underdense amorphous InGaZnO4 of density 4.75 g/cm³, In atom (with a share of the trapped electrons; neighbours O at 2.12, 2.18 and 2.18 Å; nearest metal Zn at 2.49 Å; 4.74 Å from the defect) at interstitial H (charge -1; as a hydroxyl; nearest metals Zn at 2.4 Å, In at 2.7 Å, In at 2.8 Å, Zn at 2.9 Å and In at 2.9 Å) | r²SCAN (remark: such values missed their lab check, which had only other elements; a learned potential made the glass; metals trap two of the electrons, and in HSE06 such forms are almost never as stable as charge +1; includes a lasting rearrangement of the glass) | quadrupole coupling C_Q of ¹¹⁵In -422 MHz | field-gradient asymmetry η 0.35
amorphous multicomponent oxide with In, Ga and Zn cations in a mole ratio of 1:3:2, In atom (bonded to 6 O at 2.14 to 2.26 Å), defect-free, quenched sample 2 | LAK on r2SCAN geometries (remark: such values missed their lab check, which had only other elements; a learned potential made the glass) | quadrupole coupling C_Q of ¹¹⁵In 116 MHz
amorphous multicomponent oxide with In, Ga and Zn cations in a mole ratio of 10:1:1, In atom (bonded to 5 O; 2.70 Å from the defect) at an O vacancy (charge 0; the missing O was bonded to 4 In; nearest metals In at 1.7 Å, In at 2.3 Å, In at 2.6 Å, In at 2.7 Å and Ga at 3.4 Å) | r²SCAN (remark: such values missed their lab check, which had only other elements; a learned potential made the glass; it may ionize in a larger cell) | quadrupole coupling C_Q of ¹¹⁵In 364 MHz | field-gradient asymmetry η 0.08
amorphous In-Ga-Zn oxide (In:Ga:Zn = 4:1:1), In atom (bonded to 5 O; to 6 O without the defect; 2.54 Å from the defect) at an O vacancy (charge +2; the missing O was bonded to 4 In; nearest metals In at 2.3 Å, In at 2.3 Å, In at 2.5 Å, In at 2.6 Å and Ga at 3.7 Å) | LAK on r2SCAN geometries (remark: such values missed their lab check, which had only other elements; a learned potential made the glass) | quadrupole coupling C_Q of ¹¹⁵In 105 MHz
amorphous multicomponent oxide with In, Ga and Zn cations in a mole ratio of 2:1:1, In atom (with a share of the trapped electrons; neighbours O at 2.08, 2.19, 2.29, 2.49 and 2.51 Å; nearest metal Ga at 2.62 Å; 2.97 Å from the defect) at interstitial H (charge -1; as a hydroxyl; nearest metals In at 2.8 Å, In at 2.8 Å, In at 2.9 Å, In at 3.0 Å and In at 3.1 Å) | HSE06 on r2SCAN geometries (remark: such values missed their lab check, which had only other elements; a learned potential made the glass; it may ionize in a larger cell; metals trap two of the electrons, and in HSE06 such forms are almost never as stable as charge +1; includes a lasting rearrangement of the glass) | quadrupole coupling C_Q of ¹¹⁵In -408 MHz | field-gradient asymmetry η 0.22